DFT results

| crystal | symmetry | case | theory | remark | result | measured |
|---|---|---|---|---|---|---|
| TaS2 | No. 166 | at 4 GPa | rev-vdW-DF2 | - | reflectance R at λ = 589 nm 34.82 %; RI at 589 nm 1.552; absorption index k at 589 nm 1.735; RI at 193 nm 2.581; absorption index k at 193 nm 2.295 | - |
| C6NH6Br3 | No. 11 | -3% (001) biaxial strain | DFT (LDA) | - | calculated Eg^dir 3.355 eV | - |
| IrCuAl | Imma | - | MACE-MPA-0 (machine-learned potential) | - | Hill-averaged shear modulus GH 57.30 GPa; VRH-averaged elastic modulus E 156.5 GPa; Poisson's ratio from the Hill-averaged bulk and shear moduli 0.365; speed of sound (longitudinal, polycrystalline) 5.000 km/s; S-wave velocity of the polycrystalline material 2.303 km/s; Debye temperature (elastic) 316.9 K | - |
| AgAu5In4Sb4 | No. 2 | (100) in-plane biaxial strain of +1.5%, no out-of-plane cell relaxation | mBEEF | - | density of states within about 0.4 eV of the Fermi energy 0.385 states/eV per atom | - |
| AlBPSb | No. 6 | -2% (001) biaxial strain | DFT-PBEsol | doubtful: the k-mesh, or the interpolation on it, may be too coarse | density of states within about 0.2 eV of the Fermi energy 0.203 states/eV per atom | - |
| MgHg5Se2Te4 | P3m1 | - | DFT-PBEsol | - | second-order elastic constant C44 10.58 GPa; Poisson's ratio from the Hill-averaged bulk and shear moduli 0.365; speed of sound (longitudinal, polycrystalline) 2.881 km/s; S-wave velocity of the polycrystalline material 1.327 km/s; Debye temperature (elastic) 139.4 K | - |
| Sc3In2Al2N7 | No. 160 | - | vdW-DF2 | doubtful: it includes the strain energy of another functional's geometry | ΔHf -0.96 eV atom⁻¹ | - |
| Cs3AsS4 | No. 217 | - | DFT (r2SCAN) | - | ΔHf -1.04 eV atom⁻¹ | - |
| IrNiCu2 | C2/m | -2% biaxial strain in the (100) plane | DFT (r2SCAN) | doubtful | strain energy per atom 15.15 meV per atom | - |
| CoPd5 | Cmmm | at 2.5 GPa | DFT-PBEsol | - | V/N 13.8 Å^3/atom | - |
| MgZnPbCrO6 | R3 | - | PET-OMat-S (machine-learned potential) | doubtful: this method may have relaxed the cell to another structure than the given one; without LO-TO splitting | highest-frequency Γ mode without LO–TO splitting 617 cm^-1 | - |
| HfTa4W5 | No. 123 | - | WC | doubtful: it includes the strain energy of another functional's geometry | ΔHf -0.04 eV atom⁻¹ | - |
| La3Cu | No. 62 | - | DFT (LDA) | - | density of states within about 0.4 eV of the Fermi energy 1.384 states/eV per atom | - |
| Ba6NiAg | No. 163 | - | DFT-PBEsol | - | V/N 47.6 Å^3/atom | - |
| ZnY2Pd3 | No. 123 | (001) in-plane biaxial strain of +2%, no out-of-plane cell relaxation | PET-OMat-S (machine-learned potential) | - | strain energy per atom 9.098 meV per atom; average in-plane stress (σxx + σyy)/2 (tensile > 0) 3.608 GPa | - |
| wurtzite AlAs | P63mc | +1% uniaxial strain along [0001] | DFT-PBEsol | - | a 4.000 Å; lattice parameter c 6.654 Å; crystallographic density Dx 3.670 g/cc; mean distance to the closest neighbouring atom 2.460 Å; d_min(Al–first shell) 2.460 Å; longest Al–X distance (X = first-shell neighbor) 2.480 Å | unstrained AlAs (F-43m): density = 3.73 g/cm³ (300 K) |
| NaMgYI6 | No. 149 | - | DD-r²SCANH | - | calculated Eg^dir 4.917 eV | - |
| InAs | No. 63 | - | DFT-PBEsol | - | ΔHf -0.06 eV atom⁻¹ | InAs (F-43m): formation enthalpy = -13.5 kcal/mol (298 K) |
| cubic perovskite NaTaO3 | - | - | BLYP | doubtful | electron band mass 0.41 mₑ | - |
| Ti3Pd3Ge2Si | Imm2 | - | DFT-PBEsol | - | hole eff. mass (directional harmonic avg.) 0.866 mₑ | - |
| Ti4MoCo | Cmmm | - | DFT (LDA) | doubtful: it includes the strain energy of another functional's geometry | ΔHf -0.17 eV atom⁻¹ | - |
| Nb2VCr | No. 123 | - | DFT-PBEsol | - | density of states within about 0.2 eV of the Fermi energy 1.372 states/eV per atom; ⟨vF⟩ 4.044 10⁵ m/s; Hill-averaged shear modulus GH 29.62 GPa; VRH-averaged elastic modulus E 84.71 GPa; second-order elastic constant C11 310.0 GPa; second-order elastic constant C12 153.4 GPa | - |
| Hf4N3 | No. 166 | - | TM | - | density of states within about 0.2 eV of the Fermi energy 0.365 states/eV per atom | - |
| MgTiCl6 | No. 148 | - | hybrid DFT (HSE06) | - | calculated bandgap 3.20 eV | - |
| Al5NPAs3 | No. 160 | - | hybrid DFT (HSE06) | - | calculated Eg^dir 0.583 eV | - |
| Li3TaNb2Co3Al3 | No. 44 | Imm2 ordering, 33% unlike pairs | DFT (r2SCAN) | doubtful | maximum local spin moment 0.134 Bohr magnetons | - |
| Ti3Nb3Pt2 | No. 155 | - | MS0 | - | reflectance R at λ = 589 nm 69.44 %; RI at 589 nm 3.367; absorption index k at 589 nm 5.000; RI at 193 nm 1.449; absorption index k at 193 nm 2.552 | - |
| YSc4N5 | No. 166 | - | DFT (r2SCAN) | - | a 3.246 Å; lattice parameter c 39.76 Å; crystallographic density Dx 4.652 g/cc; mean distance to the closest neighbouring atom 2.286 Å; d_min(Sc–first shell) 2.275 Å; longest Sc–X distance (X = first-shell neighbor) 2.278 Å | - |
| Cd2Mg3S3Se2 | No. 44 | (010) in-plane biaxial strain of +1.6%, no out-of-plane cell relaxation | DFT (r2SCAN) | - | electron band mass 0.21 mₑ | - |
| Ta2MoWSi2C6 | No. 8 | +2.4% (001) biaxial strain | HISS | - | density of states within about 0.4 eV of the Fermi energy 0.250 states/eV per atom; strain energy per atom 16.05 meV per atom; average in-plane stress (σxx + σyy)/2 (tensile > 0) 8.716 GPa | - |
| Au7Ag2In2 | C2/m | +1% uniaxial strain along [001] | MACE-MPA-0 (machine-learned potential) | - | V/N 20.0 Å^3/atom | - |
| FeAsSe | P21/c | - | DFT-PBEsol | - | V/N 15.4 Å^3/atom | - |